DFT results

With ωB97M-V/SMD//B3LYP-D4, we obtain for aqueous HF-assisted peracetic acid oxidation of the Ge-H bond of GeH$_2$(SiH$_3$)-H, a cluster model for SiGe (3 more explicit waters, c(etchant) = 1 mol/L, etchant preassembled, oxidation in one step) (remark: this method missed its lab check; probably too high, as this functional overestimates saddles with a long O-O bond) an electronic energy of the transition state relative to the separated reactants (Ge-O forms, H-O forms, Ge-H breaks and O-O breaks) of 95.6 kJ/mol.